DFT results

With HSE06+D3(BJ), we obtain for a neutral sulfur monovacancy (v_S) in V2S [P4/nmm, tetragonal] (24 atoms per supercell) a D(E) averaged from about 0.4 eV below to about 0.4 eV above E_F of 0.538 states/eV per atom.
Calculations on a (101) slab of NbCrN [P4/nmm, tetragonal] (film thickness 5.5 Å) with HSE06 (remark: doubtful: it includes the strain energy of another functional's geometry) yield a γ_surf of 3.80 J/m2.
Calculations on Yb5Ag3 [Fmmm, orthorhombic] with SOGGA11 yield a D(E) averaged from about 0.4 eV below to about 0.4 eV above E_F of 0.587 states/eV per atom.
Calculations on a (11-20) slab of ScTaN2 [P63/mmc, hexagonal] (film thickness 7.6 Å) with MACE-MPA-0 (machine-learned potential) yield a γ_surf of 2.48 J/m2.
Calculations on the (101) surface of Nb5Cr4Fe [P4/mmm] (12.0 Å film) with r2SCAN yield a D(E) averaged from about 0.2 eV below to about 0.2 eV above E_F of 0.823 states/eV per atom, a spin polarization P close to the Fermi level of -23.03 % and a largest local spin magnetic moment μ_spin of 3.529 μB.
With HSE12s, we obtain for substitutional arsenic on the sulfur site (As_S) (site 4 of 8) in WMo2VS8 [P3m1, trigonal] (on 1 of 24 sublattice sites) a total spin moment per cell of 2.969 μB and a largest local spin magnetic moment μ_spin of 1.127 μB.
With SCAN+rVV10, we obtain for a (110) slab of FeCo3Ga2 [P4/mmm, tetragonal] (film thickness 8.0 Å) a D(E) averaged from about 0.2 eV below to about 0.2 eV above E_F of 0.551 states/eV per atom, a spin polarization P close to the Fermi level of -17.70 % and a largest local spin magnetic moment μ_spin of 3.081 μB.
Calculations on substitutional bismuth on the selenium site (Bi_Se) (site 4 of 4) in ordered In0.5Ga0.5Se [P3m1, trigonal] (on 1 of 16 sublattice sites) with r²SCAN+D3(BJ) (remark: doubtful: the moment doesn't fit the electron count, so bands are partly filled on this k-mesh) yield a total spin moment per cell of 0.784 μB and a largest local spin magnetic moment μ_spin of 0.266 μB.
With r2SCAN, we obtain for a neutral platinum-on-phosphorus antisite defect (Pt_P) (4-fold site) in Ca2MgPt7P3 [I-4m2, tetragonal] (26 atoms per supercell) a D(E) averaged from about 0.4 eV below to about 0.4 eV above E_F of 0.349 states/eV per atom.
With BEEF-vdW, we obtain for Ag2Zn2Sn [P4/mbm, tetragonal] a D(E) averaged from about 0.4 eV below to about 0.4 eV above E_F of 0.304 states/eV per atom.
Calculations on a two-dimensional structure of PdSeO3 [C2/m, monoclinic] (1 ML) with rVV10 (remark: doubtful: the gap is so narrow that the bands may be inverted) yield an effective mass of electrons of 0.87 m_0.
Calculations on Au14CuGe [Amm2] with OFR2 yield a D(E) averaged from about 0.4 eV below to about 0.4 eV above E_F of 0.323 states/eV per atom.
Calculations on a (110) slab of PtAl3 [Pnma, orthorhombic] (film thickness 7.6 Å) with MACE-MPA-0 (machine-learned potential) yield a γ_surf of 1.10 J/m2.
Calculations on substitutional strontium on the yttrium site (Sr_Y) in β-Y2Si2O7 (on 1 of 6 sublattice sites) with BEEF-vdW yield a computed largest spacing between adjacent energy levels near the Fermi level of 4.999 eV and a computed ε(lowest unoccupied) − ε(highest occupied) of 0.000 eV.
With HSE06, we obtain for Fe substituting for Au in A15 Ta3Au [Pm-3n] (1 in 8) an energy of substitution of 1.11 eV.
Calculations on a (010) slab of ordered In0.8Ga0.2Te [Immm, orthorhombic] (film thickness 6.1 Å) with HSE06 (remark: doubtful: it includes the strain energy of another functional's geometry) yield a γ_surf of 0.10 J/m2.
With HSE06, we obtain for Au3InSb2 [I4/mmm, tetragonal] a computed E_gap of 0.00 eV.
Calculations on a (110) slab of ZrTi2Fe3 [P4/mmm, tetragonal] (film thickness 6.3 Å) with PBEsol yield a magnetization M of 0.27 μB per atom.
Calculations on substitutional barium on the strontium site (Ba_Sr) in Sr2PdGa10 [I4/mmm, tetragonal] (on 1 of 4 sublattice sites) with HSE12 yield a D(E) averaged from about 0.4 eV below to about 0.4 eV above E_F of 0.214 states/eV per atom.
With r2SCAN, we obtain for the neutral carbon interstitial (C_i) in TaMo3Ge4Si4 [Pm, monoclinic] (24-atom supercell, elemental reference states) an energy of formation of 2.67 eV.
With N12, we obtain for a neutral native carbon interstitial (C_i) in epsilon-Fe3C (supercell of 24 atoms, under carbon-rich conditions) (remark: doubtful: it includes the strain energy of another functional's geometry) an energy of formation of 1.05 eV.
With PBEsol, we obtain for a neutral scandium monovacancy (V_Sc) (site 2 of 2) in Sc4In3N7 [Immm, orthorhombic] (28-atom supercell, elemental reference states) (remark: doubtful) an energy of formation of 9.20 eV.
Calculations on the (100) surface of Pt3In [I4/mmm] (8.1 Å film) with LDA yield an E_vac − E_F of 5.18 eV.
With mBJ, we obtain for Cu2ZnSnS4 [P-42c, tetragonal] a computed largest spacing between adjacent energy levels near the Fermi level of 0.685 eV and a computed ε(lowest unoccupied) − ε(highest occupied) of 0.685 eV.